Calculated properties

formula; symmetry; method; E_form [eV atom⁻¹]; experimental value
dizirconium silicide; I4/mcm; r2SCAN meta-GGA; -0.83; formation enthalpy = -50 kcal/mol (CuAl2 type, 298 K)
Li6PdH8; Fm-3m; r2SCAN meta-GGA; -0.36; -
Mg4Ni6Ge2AsO16; R3m; r2SCAN+U; -1.89; -
Zn3Si2P6H4; I-42d; r2SCANh; -0.27; -
LaSb9As; P4/nmm; DFT (PBEsol); -0.23; -
silver metaborate; Cc; r2SCAN meta-GGA; -1.62; -
HgCdGeS4; I-4; r2SCAN+rVV10; -0.46; -
BaBiO2I; I4_1/amd; HSE06+D3; -1.96; -
mercury indium selenide; I-42m; r2SCAN+rVV10; -0.58; -
Be5Si2N6; P21212; HSE06 hybrid DFT; -1.21; -
KAgV2Te2O12; Cm; r2SCAN+U; -1.63; -
DyHg2; P6/mmm; r2SCAN meta-GGA; -0.49; -